Compound & System & Method & Remark & Electronic energy of the quartet relative to the doublet [eV] \\
\hline
gaseous NiCl2(OMe2)⁺ & doublet, cation of: dichloro(dimethyl ether)nickel & ωB97M-V//ωB97X-D3(BJ) & a ground state's spin is unsure; spin-contaminated & 0.09 \\
gaseous Ru(tBu-dad)⁻ & doublet, anion of: (1,4-di-tert-butyl-1,4-diazabutadiene)ruthenium & PBE0-D3(BJ)//ωB97X-D3(BJ) & - & 0.18 \\
gaseous IrCl3⁺ & doublet, cation of: iridium trichloride & r2SCAN-D4//ωB97X-D3(BJ) & a ground state's spin is unsure & 0.00 \\
gaseous RuOI2⁺ & doublet, cation of: diiodooxoruthenium & ωB97M-V//ωB97X-D3(BJ) & - & 0.29 \\
gaseous RhCl⁻ & doublet, anion of: rhodium monochloride & r2SCAN-D4//ωB97X-D3(BJ) & - & 0.11 \\
gaseous Ti(NH2)2⁻ & doublet, anion of: diamidotitanium & r2SCAN-D4//ωB97X-D3(BJ) & - & 0.28 \\
gaseous MnCl(CO)3⁻ & doublet, anion of: tricarbonylchloromanganese & PBE0-D3(BJ)//ωB97X-D3(BJ) & - & 0.36 \\
gaseous Mo(NtBu)(NH2)2⁻ & doublet, anion of: diamido(tert-butylimido)molybdenum & B2GP-PLYP-D3(BJ)//ωB97X-D3(BJ) & - & 0.58 \\
gaseous IrHF & name: fluorohydridoiridium & B2GP-PLYP-D3(BJ)//ωB97X-D3(BJ) & a ground state's spin is unsure & 0.18 \\
gaseous Zr(OMe) & name: methoxozirconium & r2SCAN-D4//ωB97X-D3(BJ) & - & 0.07 \\
gaseous RuOI2⁻ & doublet, anion of: diiodooxoruthenium & PBE0-D3(BJ)//ωB97X-D3(BJ) & - & 0.22 \\
gaseous Os(OH)3 & name: trihydroxoosmium & r2SCAN-D4//ωB97X-D3(BJ) & - & 0.38 \\
gaseous RhCp(NMe3)⁻ & doublet, anion of: (cyclopentadienyl)(trimethylamine)rhodium & B2GP-PLYP-D3(BJ)//ωB97X-D3(BJ) & a ground state's spin is unsure; spin-contaminated; an electronic state is unsure; the ion is at best metastable & -0.07 \\
gaseous Cr(CO)5⁺ & doublet, cation of: pentacarbonylchromium & ωB97M-V//ωB97X-D3(BJ) & a ground state's spin is unsure & -0.03 \\
gaseous OsO2⁺ & doublet, cation of: osmium dioxide & r2SCAN-D4//ωB97X-D3(BJ) & - & 0.16 \\
gaseous CoCp(C2H4)2⁺ & doublet, cation of: (cyclopentadienyl)bis(ethylene)cobalt & r2SCAN-D4//ωB97X-D3(BJ) & - & 0.81 \\